DFT results

tetragonal KN3 (I4/mcm) | WC | computed energy gap: 4.2 eV
InGa3Se3S (R3m), neutral Ga vacancy (next to 1 In and 3 Se), 32-atom cell, from the pure elements | r²SCAN+rVV10 | formation energy: 2.6 eV
LaNiAgSi$_{2}$ (#129) | hybrid DFT (HSE06) | density of states N(E) averaged over approximately E$_{F}$ ± 0.2 eV: 0.264 states/eV per atom
Ti6Ni7Al16 (Fm-3m), neutral Al vacancy (12-fold site), 29-atom cell | DFT (LDA) | density of states N(E) averaged over approximately E$_{F}$ ± 0.4 eV: 0.495 states/eV per atom
Ti$_{2}$MnIn (#123) | DFT (r2SCAN) | a: 3.073 angstrom | c-axis lattice parameter: 6.743 angstrom
LaPdBi$_{2}$ (#129), (100)-oriented surface, slab thickness = 9.3 Å | DFT (r2SCAN) | density of states N(E) averaged over approximately E$_{F}$ ± 0.2 eV: 0.588 states/eV per atom
In$_{2}$GaAl$_{3}$Sb$_{6}$ (#3), Sn$_{\mathrm{In}}$, 1 of 4 replaced | hybrid DFT (HSE06) | computed maximum gap around the Fermi energy: 0.574 eV | computed E$_{gap}$ (HOMO-LUMO): 0.000 eV
V$_{2}$MoAl (#40) | DFT-PBEsol | V/N: 14 A^3/atom
GeSi$_{13}$ (#146), neutral H$_{\mathrm{i}}$, 28-atom supercell | hybrid DFT (HSE06) | computed maximum gap around the Fermi energy: 1.003 eV | computed E$_{gap}$ (HOMO-LUMO): 0.000 eV
HfTa$_{2}$C$_{2}$ (#71), (010)-oriented surface, slab thickness = 8.6 Å | WC (remark: doubtful: it includes the strain energy of another functional's geometry) | surface energy σ: 2.6 J/m2
Ta$_{4}$V$_{3}$Rh (#123), Mo$_{\mathrm{Ta}}$, 1 of 16 replaced | hybrid DFT (HSE06) | density of states N(E) averaged over approximately E$_{F}$ ± 0.4 eV: 0.805 states/eV per atom
V$_{3}$Si (#5) | DFT (r2SCAN) | density of states N(E) averaged over approximately E$_{F}$ ± 0.4 eV: 0.826 states/eV per atom
Hf$_{6}$CoGa$_{2}$ (#189) | optB88-vdW | density of states N(E) averaged over approximately E$_{F}$ ± 0.4 eV: 0.993 states/eV per atom
antifluorite Mg$_{2}$Ge, Ag$_{\mathrm{Mg}}$, 1 of 16 replaced | PBEsol+D3(BJ) (remark: doubtful: the moment doesn't fit the electron count, so bands are partly filled on this k-mesh) | computed maximum gap around the Fermi energy: 0.241 eV | computed E$_{gap}$ (HOMO-LUMO): 0.000 eV [measured: undoped Mg2Ge (Fm-3m): band gap 0.57 eV]
Pt$_{7}$Cu (#225), Ni$_{\mathrm{Cu}}$, 1 of 4 replaced | vdW-DF-cx (remark: doubtful) | total spin magnetic moment of the cell: 2.187 Bohr magnetons
B3P2Sb (P3m1), neutral B-on-P antisite (site 4 of 4), 48-atom cell, from the pure elements | hybrid DFT (HSE06) (remark: doubtful: it includes the strain energy of another functional's geometry) | formation energy: 3.6 eV
ordered Sr$_{0.5}$Ca$_{0.5}$I$_{2}$ (#10), 2D form, 2-layer | HSE06+D3 | electron affinity (EA): 2.5 eV
Cu8Zn2GaGe (P-1) | optPBE-vdW (remark: doubtful: it includes the strain energy of another functional's geometry) | ΔE$_{mix}$ vs. C2/m Cu$_{4}$ZnGa and C2/m Cu$_{4}$ZnGe: 1.151 meV/atom
Ta$_{2}$NbW$_{3}$C$_{6}$ (#8) | DFT (r2SCAN) | a: 5.963 angstrom | length of lattice vector b: 5.719 angstrom | c-axis lattice parameter: 7.869 angstrom
Ca$_{2}$CoNiN$_{2}$ (#136), P$_{\mathrm{N}}$, 1 of 8 replaced | DFT (r2SCAN) (remark: doubtful) | a: 5.121 angstrom | c-axis lattice parameter: 7.150 angstrom | average distance from the dopant site to its 2 nearest neighbors: 1.991 angstrom | volume change per atom: 6.284 %
NiSnBi, (11-20) film, about 8 Å thick (on the ordered crystal's own axes) | DFT-PBEsol | vacuum work function: 4.4 eV
Mg$_{4}$Pt$_{2}$Ag (#166), Ni$_{\mathrm{Ag}}$, 1 of 4 replaced | DFT-PBEsol | density of states N(E) averaged over approximately E$_{F}$ ± 0.4 eV: 0.357 states/eV per atom
TaTi$_{2}$O$_{6}$ (#136), (001)-oriented surface, slab thickness = 8.9 Å | r²SCAN+D3(BJ)-ATM | total magnetic moment per atom: 0.1 μB/atom
RhSn$_{2}$ (#140), (101)-oriented surface, slab thickness = 10.6 Å | PET-OMat-S (machine-learned potential) | surface energy σ: 0.8 J/m2